First-principles data

We ran PBEsol on YHfTaO6 (space group P-31c, #163) and found that its static dielectric constant is 23.7.
When Mn2V2O7 (space group C2/c, #15) is calculated with r²SCAN, the magnetic moment is 0.91 μB/atom.